First-principles data

| Compound | Space group | System | Theory | Result |
|---|---|---|---|---|
| Cu2Cd | P63/mmc | -2% uniaxial strain along [11-20] | GGA-PBEsol | average transverse strain 0.769 % |
| Pb3GeSn2 | Imm2 | - | GGA-PBEsol | enthalpy of formation 0.2 eV per atom |